Simulation summary

## K2NiF4-type Ba$_2$O$_4$Ru(1 0 1) surface, terminated by a half-occupied layer of O over Ba
DFT (r2SCAN) results
local magnetic moment of the topmost Ru atoms: 1.44 μ_B

## MnSnGeO6 (P42nm), (100) surface, ending in 2 O over O
r2SCAN+U results
local magnetic moment of the topmost Mn atoms: 2.55 μ_B

## Gd$_2$O$_4$Zn(3 1 1) surface (C2/m), terminated by Gd$_2$ZnO over 3 O
DFT (r2SCAN) results
local magnetic moment of the topmost Gd atoms: 6.81 μ_B

## Br$_9$Cs$_3$Nb$_2$(10-11) surface (P6$_3$/mmc), terminated by Br over Cs
r2SCAN+rVV10 results
local magnetic moment of the topmost Nb atoms: 0.54 μ_B

## iron chromium sulfide(2 0 -1) surface (C2/m), terminated by S over Cr
DFT (r2SCAN) results
local magnetic moment of the topmost Cr atoms: 2.68 μ_B
local magnetic moment of the topmost Fe atoms: 3.38 μ_B

## Na2MnGeO4 (Pc), (010) surface, ending in NaMnO over O, O and Ge
r2SCAN+U results
local magnetic moment of the topmost Mn atoms: 3.89 μ_B

## CoNi$_3$(10-11) surface (R-3m), terminated by a half-occupied layer of Ni over Ni and Co
DFT (r2SCAN) results
local magnetic moment of the topmost Ni atoms: 0.89 μ_B
local magnetic moment of the topmost Co atoms: 2.04 μ_B

## La2CoIrO6 (P21/c), (11-3) surface, ending in O over 3 O
DFT (r2SCAN) results
local magnetic moment of the topmost Co atoms: 2.54 μ_B
local magnetic moment of the topmost Ir atoms: 0.39 μ_B